{"formula": "amorphous Ga-Zn oxide (Ga:Zn = 1:2)", "case": "Zn atom (bonded to 4 O; 3.31 Å from the defect) at an O vacancy (charge +2; the missing O was bonded to 1 Ga and 2 Zn; nearest metals Zn at 2.3 Å, Zn at 2.6 Å, Ga at 2.9 Å, Zn at 3.1 Å and Zn at 3.1 Å)", "xc": "r²SCAN", "remark": "not checked against measurements; a learned potential made the glass; without the cell's charged background, about 0.2 eV higher per unit of positive charge; with the core hole its sign may differ", "Zn 1s BE shift (initial state only) vs. mean Zn BE of the defect-free film [eV]": 0.09, "Zn 1s BE shift (initial state only, same atom, defective minus pristine) [eV]": 0.03}
{"formula": "a-InZnO (In:Zn = 1:5)", "case": "Zn atom (bonded to 4 O; 2.12 Å from the defect) at an O vacancy (charge +2; the missing O was bonded to 4 Zn; nearest metals Zn at 1.9 Å, Zn at 1.9 Å, Zn at 2.1 Å, Zn at 2.3 Å and Zn at 3.4 Å)", "xc": "HSE06 on r2SCAN geometries", "remark": "such values missed their lab check; a learned potential made the glass; includes a lasting rearrangement of the glass", "⁶⁷Zn quadrupole coupling constant (C_Q) [MHz]": -17.7}
{"formula": "(10-14) MnCl2 surface", "case": "reaction Mn(acnac)2* → Mn vacancy + Mn(acnac)2(g) (acnac = 4-iminopent-2-en-2-olate) at a top Mn atom (originally bonded to 5 Cl), 1.58 nm² cell", "xc": "HSE06-D3(BJ)//r2SCAN+rVV10", "remark": "not checked against measurements; a structure isn't fully relaxed; another spin state is close in energy", "etch product desorption energy [eV]": 3.02}
{"formula": "interstitial H near the interface of amorphous Al2O3 on SnO(001)", "case": "0.2 Å into the SnO from interface 1, bonded to 1 O at charge +1, bonded to 1 Sn at charge -1", "xc": "TASK", "remark": "one site in one model; the same calculation in HSE06 missed its lab check", "trap energy E_T − E_V for the +1/-1 transition, with respect to the SnO valence band [eV]": 0.28}
{"formula": "bare (110) surface of NiAl", "case": "ordered monolayer of the alkyne C6H10 (R-C≡CH → RCC* + ½ H2, R = butyl), 3.46 molecules per nm², 2 per cell", "xc": "BEEF-vdW on rev-vdW-DF2 geometries", "remark": "this kind of calculation missed its lab check; such changes were mostly too negative", "change in work function after coating (Δφ) [eV]": -1.34}
{"formula": "amorphous HfO2 (6.7 OH per nm²) after substitution of F for OH at 1.7 per nm²", "case": "recoil ejection of HfF from the surface, kick along the outward normal to the group HfF as a whole, which has 5 Hf-O bonds to the surface and whose Hf lies 3.22 Å below the highest atom, 1.19 nm² cell at 0 K", "xc": "HSE06 on r2SCAN geometries", "remark": "not checked against measurements; a learned potential made the glass", "energy to remove a neutral HfF fragment to infinity without any relaxation [eV]": 19.84}
{"formula": "[Ce(C6H4O2)2(OH)(H2O)]2− in water", "case": "roughly trigonal prismatic, doublet, ligand bound by 4 phenolic O; ligand, in any protonation state: catecholate", "xc": "ωB97M-V/SMD//B3LYP-D4 with 12 explicit outer waters", "total outer-water charge (IAO) [e]": -0.69}
{"formula": "the reaction SiCl2* → SiCl* + Cl* on Si-terminated Mo5Si3(110)", "xc": "rev-vdW-DF2", "remark": "not checked against measurements", "reaction energy for separately adsorbed reactants and products [eV]": -0.33}
{"formula": "reaction 7/2 Ti(N(CH3)2)2Cl2(g) + 1/2 Si2Cl6(g) → TiSi(s) + 5/2 TiCl4(g) + 7 CH3NCH2(g) + 7/2 H2(g)", "xc": "RPBE//rev-vdW-DF2", "remark": "this method missed its lab check, putting depositions too far uphill", "electronic energy of reaction [eV]": 8.44, "ΔG_rxn (200 °C, each gas at 1 bar) [eV]": 1.31, "ΔG_rxn (300 °C, each gas at 1 bar) [eV]": 0.09, "ΔG_rxn (400 °C, each gas at 1 bar) [eV]": -1.13}
{"formula": "tetragonal Hf0.5Zr0.5O2:Ca,Ta (P42/nmc, 6.25% Ca and 12.5% Ta relative to all cations)", "case": "stress-free, one quasi-random Hf13Zr13Ta4Ca2O64 cell", "xc": "r2SCAN+rVV10", "remark": "the tetragonal cell is distorted, and is tetragonal only on average", "mass density ρ [g/cm^3]": 8.141, "effective polar phonon frequency ω_eff [cm^-1]": 227}
{"formula": "amorphous InGaZnO_x (In/Ga/Zn molar ratio 1/3/2)", "case": "Ga atom (with a share of the trapped electrons; neighbours O at 1.84, 1.85 and 1.90 Å; nearest metal Ga at 2.66 Å; 1.54 Å from the defect) at an O vacancy (charge 0; the missing O was bonded to 2 Ga and 1 Zn; nearest metals Ga at 1.5 Å, Ga at 1.6 Å, Zn at 1.9 Å, Ga at 3.5 Å and Zn at 3.5 Å)", "xc": "LAK on r2SCAN geometries", "remark": "such values missed their lab check; a learned potential made the glass", "NQCC C_Q for Ga-71 [MHz]": 8.7, "EFG asymmetry parameter η": 0.46}
{"formula": "substrate-free Hf0.5Zr0.5O2 film with a thickness of 6 cation layers, cut parallel to the (111) plane of the polar Pca21 crystal", "case": "polar axis c, Hf and Zr in alternate planes, with 1 × (OH⁻ added on the positive face and H⁺ added on the negative face), doped with 1 Si for Hf per 45 Å² cell, dopants in the outermost cation layer at the polarization's negative face", "xc": "PBEsol on r2SCAN+rVV10 geometries", "remark": "not checked against measurements; includes a lasting rearrangement of the host; sensitive to the arrangement of H", "change in the vacuum level difference across the slab relative to the undoped slab (positively polarised face minus negatively polarised face) [eV]": -0.87}